Mg2Ag3In [#65] was studied in r²SCAN-L, where its density of states within about 0.4 eV of the Fermi level equals 0.226 states/eV per atom.

Within HSEsol, a (110)-oriented Zr3Ni surface [#63] (12.3 Å thick film) (remark: doubtful: it includes the strain energy of another functional's geometry) is found to have a surface energy of 2.06 J/m2.

Within PBEsol+DMFT, a Mo dopant on a vanadium site in 1T-VS2 (1 out of 9) is found to have a largest lasting moment of a d shell in the paramagnet of 0.312 μB and a largest instantaneous moment of a d shell of 1.815 μB.

Ga3FeN4 [#215] was studied in DFT-r2SCAN (remark: not the ground state), where its magnetic moment equals 0.62 μB/atom.

The (100) surface of RuRh2Pt [I-4m2] (3.8 Å film) was studied in DFT-HSE06, where its density of states within about 0.2 eV of the Fermi level equals 1.156 states/eV per atom.

A neutral vacancy on the Ga sublattice (site 1 of 4) in Ga2AlPAs2 [#156] (48-atom simulation cell) was studied in DFT (LDA) (remark: doubtful), where its net spin moment of the cell equals 0.908 μB.

Within r²SCAN+rVV10, a neutral Pd vacancy (site 4 of 5) in CrPd14Te [P4/mmm] (32-atom cell, from the pure elements) is found to have a formation energy of 0.69 eV.

A two-dimensional (2D) nanosheet of Mg2Al2Se3Te2 [#164] (1-layer slab) was studied in rVV10, where its ionization potential equals 5.19 eV.